We ran DFT (PBEsol) on AgPdY2 [#225] (remark: without LO-TO splitting) and found that its highest Γ-point phonon frequency is 163 cm⁻¹.
When CaLiRbTe2 [#119] is calculated with DFT (r2SCAN), the mass per unit volume is 3.448 g/cm^3, the mean distance to the closest neighbouring atom is 3.208 Å, the lattice parameter along the a axis is 4.886 Å, the c-axis lattice parameter is 15.64 Å and the mean distance between the calcium site and the 4 closest atoms is 2.988 Å.
We ran AM05 on S4TeZn5 [#82] and found that its electron effective mass m* is 0.15 m₀.
We ran r2SCAN+SOC on AlCl6MgTl [#149] and found that its electron effective mass m* is 1.05 m₀.
When Mg3SSe2 [#71] (biaxially strained by +1% in the (001) plane) is calculated with DFT (PBEsol), the lowest ω_opt(Γ) (< 0 if imaginary) is 106.2 cm⁻¹, the mean κ_lat (T = 300 K) is 5.187 W/m·K and the κl,avg (300 K, no isotope scattering) is 5.272 W/m·K.
When MoPt [Pmma] (-1% uniaxial strain along [001]) is calculated with PBEsol+DMFT, the largest persistent d-electron local moment in the paramagnet is 0.103 μ_B, the max. instantaneous d moment is 1.756 μ_B and the quasiparticle mass renormalisation is 1.082.
We ran DFT (r2SCAN) on Hg2PbS4Zn [#121] and found that its electron effective mass m* is 0.32 m₀.
When In4LuSc3 [#139] is calculated with optPBE-vdW, the cell volume per atom is 23 Å³/atom.
We ran r2SCAN-L on CuGaHf4 [#97] and found that its density of states within about 0.2 eV of the Fermi energy is 1.036 states/eV per atom.
When NaCdPO4 [I-4] is calculated with MACE-MPA-0 (machine-learned potential), the B0 is 48 GPa.
When Ag3Mg2BiO6 [C2/m] (on the lattice of Na3Mg2BiO6) is calculated with DFT (r2SCAN), the density of states within about 0.4 eV of the Fermi energy is 0.172 states/eV per atom.
We ran DFT (PBEsol) on AgErS2 [R-3m] (on the lattice of KErS2) and found that its mean distance to the closest neighbouring atom is 2.860 Å and its mean distance between the silver site and the 6 closest atoms is 3.058 Å.
When Pb4SSe2Te [#8] (uniaxial strain ε = -1% along [001]) is calculated with DFT (PBEsol), the lowest ω_opt(Γ) (< 0 if imaginary) is 34.69 cm⁻¹.
We ran mTASK on Al2GaSb3 [#20] and found that its calculated bandgap is 1.8 eV.
We ran DFT (r2SCAN) on Nb2V3Fe [R-3m] (-1.5% biaxial strain in the (0001) plane) and found that its lowest ω_opt(Γ) (< 0 if imaginary) is 154.6 cm⁻¹.
When TaO (tantalum monoxide) [#166] (pressurized to 4 GPa) is calculated with DFT (r2SCAN), the density of states within about 0.2 eV of the Fermi energy is 0.397 states/eV per atom and the ⟨vF⟩ is 8.288 10⁵ m/s.